| formula | system | theory | remark | zinc-67 quadrupolar coupling C_Q [MHz] | quadrupolar asymmetry parameter ηQ |
|---|---|---|---|---|---|
| In-Ga-Zn oxide (amorphous, 2:2:1 metal atomic ratio) | Zn atom (neighbours O at 1.89 and 1.97 Å; H at 1.59 Å; nearest metal Ga at 3.01 Å; 1.59 Å from the defect) at interstitial H (charge -1; as H on metal; nearest metals Zn at 1.6 Å, In at 2.3 Å, In at 2.6 Å, Ga at 3.4 Å and In at 3.6 Å) | HSE06 on r²SCAN geometries | such values missed their lab check; a learned potential made the glass; usually not the lowest form at this charge | 54.5 | 0.26 |